DFT results

gas-phase reaction ZrCl3(NEt2) → ZrHCl3 + EtN=CHMe | PBE0-D3(BJ) (remark: not checked against measurements; the saddle lies below the separated products) | one-step enthalpic barrier at 298 K 169.4 kJ mol⁻¹ | entropy change from reactants to transition state at 298 K and 1 bar, one step -13 J/(mol K)
gas-phase reaction SbMe3 + NH3 → SbMe2(NH2) + CH4 | CCSD(T)//PBE0-D3(BJ) (remark: not checked against measurements; the barrier from the reactants' complex may be much higher) | enthalpy of activation at 298 K (one step, relative to separated reactants) 199.5 kJ mol⁻¹